Calculated properties

- CuCo₄ (#166): PBEsol+DMFT largest lasting moment of a d shell in the paramagnet 0.711 μB, largest instantaneous moment of a d shell 1.587 μB, mass enhancement of the quasiparticles 2.071
- Ga₂Rh₂Y (#129), (100) surface, d_slab = 6.3 Å: GGA-PBEsol theoretical band gap 0.0 eV
- Rh₂V₅Ta (#115), neutral antisite Rh on the vanadium sublattice (Rh_V) (site 1 of 2), 32 atoms per supercell: GGA-PBEsol density of states within about 0.4 eV of the Fermi level 1.004 states/eV per atom
- AlZnPdTi (#216), neutral Al vacancy (V_Al), 32 atoms per supercell: r2SCAN meta-GGA density of states within about 0.4 eV of the Fermi level 0.410 states/eV per atom
- IrCoTi (#74): DFT-LDA (remark: doubtful: it includes the strain energy of another functional's geometry) formation energy -0.5 eV per atom
- HfMnAs₂O₈ (#119), S-on-O substitution (S_O) (2-fold site), 1 in every 24 substituted: GGA-PBEsol (remark: not the ground state) net spin moment of the cell 15 μB, largest spin moment on one atom 4.339 μB
- Mo₃TaTi (#42), (010) surface, d_slab = 9.1 Å: BEEF-vdW (remark: doubtful: the average over energy may be far from the value at the Fermi level itself, and can even change the other way) density of states within about 0.2 eV of the Fermi level 1.038 states/eV per atom
- MnP-type NiSi (Pnma), (001) surface, 11.0 Å film: DFT-LDA theoretical band gap 0.0 eV; vs expt.: bulk NiSi (Pnma): band gap 0 eV (metallic, no gap)
- Au4Ag3Sn2 (C2/m), (100) surface, 8.7 Å film: HSE06 hybrid DFT (remark: doubtful: the cells may differ in a second way, such as a distortion that only some of them made, so their differences needn't come from the stated change) work function 4.2 eV
- Ga₃In₂Sb₅ (#119): r2SCAN meta-GGA formation energy -0.2 eV per atom
- ScMg₄Ca₃ (#123): PET-OMAD-S (machine-learned potential) lowest optical phonon at the zone centre (negative if imaginary) 76.36 cm⁻¹
- RhPt2 (I41/amd), (001) surface, 17.4 Å film: HISS work function 5.7 eV
- NbNi8, (100) film, about 11 Å thick ({110} on the underlying cubic axes), with Pd for the outermost Ni: r2SCAN meta-GGA (remark: doubtful) work function 4.7 eV
- Sn₂Si₅C₄Ge₃ (#8): rev-vdW-DF2 (remark: doubtful: it includes the strain energy of another functional's geometry) formation energy 0.4 eV per atom
- Al₂ZrSi (#139): r2SCAN meta-GGA density of states within about 0.4 eV of the Fermi level 0.342 states/eV per atom
- TiCrIr6 (P-6m2), neutral Cr-on-Ir antisite (site 2 of 2), 24-atom cell, from the pure elements: PET-OMat-S (machine-learned potential) formation energy 0.5 eV
- SnPtPd (#189), Al-on-Sn substitution (Al_Sn) (next to 6 Pd and 3 Pt), 1 in every 9 substituted: HSE06 hybrid DFT density of states within about 0.4 eV of the Fermi level 0.208 states/eV per atom
- antiperovskite Ca₃GeN, neutral antisite Ge on the N sublattice (Ge_N), 35 atoms per supercell: r2SCAN meta-GGA density of states within about 0.4 eV of the Fermi level 0.594 states/eV per atom
- SnAl₂Zn₃Zr₂ (#22): r2SCAN meta-GGA theoretical band gap 0.0 eV
- Mo₂Zr₂C₃ (#160): r2SCAN meta-GGA lattice constant a 3.190 Å, lattice constant c 30.63 Å
- delafossite silver indium oxide: HSE06 hybrid DFT theoretical widest gap near the Fermi level 1.644 eV, theoretical gap between filled and empty levels 1.644 eV; vs expt.: band gap 1.9 eV (α, delafossite)
- NbSe₂Br₂ (#12), two-dimensional crystal, 1 layer thick: HSE06+D3 mean distance to the nearest neighbour 2.524 Å, height between the outermost atoms 4.338 Å, lattice constant a 6.652 Å, lattice constant b 11.63 Å
- Ni₄CoFe₃ (#160), Cu-on-Ni substitution (Cu_Ni) (site 3 of 4), 25% Cu doping: GGA-PBEsol density of states within about 0.4 eV of the Fermi level 1.190 states/eV per atom, spin polarisation near the Fermi level -17.27 %, net spin moment of the cell 9.496 μB, largest spin moment on one atom 2.491 μB
- In4Bi3SbO8 (R-3m): SevenNet-0 (machine-learned potential) shear modulus (Hill average) 23.39 GPa, Young's modulus (Hill average) 65.14 GPa, elastic constant C11 135.7 GPa, elastic constant C12 74.09 GPa, elastic constant C13 72.03 GPa, elastic constant C33 220.0 GPa